Computed values

We ran DFT (PBE) on La5Tl3 in I4/mcm and found that its formation energy is -0.35 eV per atom. When NaIn2Cl3 in Cmmm is calculated with r2SCAN+rVV10, the formation energy is -1.35 eV per atom. When CsTlCl3 (cesium thallium trichloride) in Fm-3m is calculated with r2SCAN+rVV10, the formation energy is -1.62 eV per atom. When Nd6Cu16Al7 in Fm-3m is calculated with DFT (r2SCAN), the formation energy is -0.33 eV per atom. We ran r2SCAN+rVV10 on AlF3 (aluminium trifluoride) in Pm-3m and found that its formation energy is -3.89 eV per atom. In the lab, AlF3 (hexagonal, R-3c) shows a formation enthalpy of -1504.1 kJ/mol (298 K). We ran DFT (PBE) on Zr2Ir in I4/mmm and found that its formation energy is -0.61 eV per atom. When ReSeS in F-43m is calculated with r2SCAN+rVV10, the formation energy is -0.57 eV per atom. We ran r2SCAN+rVV10 on BaSr2Pt3 in Cmcm and found that its formation energy is -0.84 eV per atom. We ran DFT (r2SCAN) on Ti2W3CuC4 in P-6m2 and found that its formation energy is -0.36 eV per atom. We ran r2SCAN+rVV10 on LaAlF6 in R-3 and found that its formation energy is -4.20 eV per atom. We ran DFT (r2SCAN) on MgPd5 in P4/mmm and found that its formation energy is -0.33 eV per atom. When ZrOsSi in P-62m is calculated with DFT (r2SCAN), the formation energy is -0.90 eV per atom.